Simulation summary

crystal & space group & case & theory & remark & result \\
\hline
Zn4InGaO7 & P6_3/mmc & +2% uniaxial strain parallel to [1-100] & r2SCAN meta-GGA & without LO-TO splitting & highest phonon wavenumber at q = 0 (without LO–TO splitting) 636 cm-1 \\
tetranickel nitride & Pm-3m & (001) biaxial strain, ε = +1.2% & DFT-LDA & - & D(E) averaged from about 0.2 eV below to about 0.2 eV above EF 1.671 states/eV per atom; spin polarization near EF -48.70 %; highest spin moment of any atom 0.625 μ_B \\